According to r2SCAN+D3, AsTeSe<sub>4</sub> (space group #12) has a density of 5.76 g cm⁻³, an energy above the lowest-energy combination of other phases of 70 meV per atom and a total DOS at the Fermi energy of 0.45 per eV per atom.